First-principles data

Ni3Rh2, (0001)-oriented film, film thickness ~10 Å, {111}-oriented with respect to the parent cubic axes; LDA; density of states within about 0.2 eV of the Fermi level 2.155 states/eV per atom; spin polarisation near the Fermi level -17.65 %; largest spin moment on one atom 0.568 μB
cubic ordered Zr0.5Ti0.5Fe2Zn20 (F-43m); SevenNet-0 (machine-learned potential); bulk modulus 97 GPa
cubic CrF6K2Li (Fm-3m), zinc substitutional on chromium (ZnCr), site fraction 1/4; r²SCAN; substitution energy 3.87 eV
Nb3Au2 (I4/mmm); rev-vdW-DF2; density of states within about 0.4 eV of the Fermi level 0.654 states/eV per atom
cubic IK2O6Y(110) surface (Fm-3m), 5.8-Å-thick slab; r²SCAN; surface energy 1.23 J/m2
elpasolite CrF6K2Na; PBEsol+DMFT; largest lasting moment of a d shell in the paramagnet 2.924 μB; largest instantaneous moment of a d shell 3.007 μB
Ti2TaRu6Al3 (P-3m1), neutral Ti-on-Al antisite (site 1 of 2), 36-atom cell, from the pure elements; r2SCAN+SOC; formation energy -0.17 eV
orthorhombic ordered Ge0.125Si0.875 (Pmn21), neutral missing silicon atom (VSi) (site 7 of 7), 32 atoms per supercell; rev-vdW-DF2; computed gap between filled and empty levels 0.000 eV
HfTi2C (Cmmm), (100) surface, 11.4 Å film; PET-MAD-S 1.6 (machine-learned potential); surface energy 2.11 J/m2
trigonal ordered Sr0.25Ca0.75Cu(11-20) surface (P3m1), 8.3-Å-thick slab; HSE06 (remark: doubtful); density of states within about 0.2 eV of the Fermi level 0.503 states/eV per atom
tetragonal Ge3Ir4La2Ti (P-4m2), neutral hydrogen in an interstitial position (H(i)), 30 atoms per supercell; HSE06; density of states within about 0.4 eV of the Fermi level 0.476 states/eV per atom
cubic CoGa2Ru(110) surface (Fm-3m), 4.1-Å-thick slab; LDA; net magnetic moment 0.35 μB/atom
In2AlAs3 (Cmc21), (110) surface, 4.1 Å film; PBEsol; electron affinity 3.51 eV
Ca3SnPb2Hg3O6Cl6 (Cm); HSE06; formation energy -1.57 eV/atom
monoclinic ordered BiSbS0.5Te2.5 (Cm), two-dimensional crystal, 1-layer slab; SCAN (remark: doubtful: it includes the strain energy of another functional's geometry); formation energy -0.12 eV/atom
tetragonal H4N2Sr(001) surface (I41/amd), 8.2-Å-thick slab; PBEsol; electron affinity 1.72 eV